OFR2 predicts that a neutral N vacancy defect (site 3 of 6) in ZrHf₆CN₆ in R3m (56-site supercell, all Δμ = 0 relative to the elemental phases) (remark: doubtful: it includes the strain energy of another functional's geometry) has a formation energy of 3.7 eV.
MS1 predicts that a neutral As vacancy defect (site 1 of 4) in InAl₅As₆ (indium aluminum arsenide) in R3 (24-site supercell, all Δμ = 0 relative to the elemental phases) (remark: doubtful: it includes the strain energy of another functional's geometry) has a formation energy of 4.7 eV.